DFT results

LiBiPb2O6 in P4/mmm by WC (remark: doubtful: it includes the strain energy of another functional's geometry) => heat of formation -0.80 eV/atom
Cs4SnWCl12 in P4/mmm by PET-MAD-S 1.6 (machine-learned potential) => heat of formation -1.71 eV/atom